InGaAl2N4 [P-42c], indium-site germanium, 1/4 substitution | r²SCAN+rVV10 | energy of substitution: 1.44 eV
Cu3AsSe4 [I-42m], Ru substituting for Cu (site 2 of 2), 1 in 12 | HSE | energy of substitution: 1.67 eV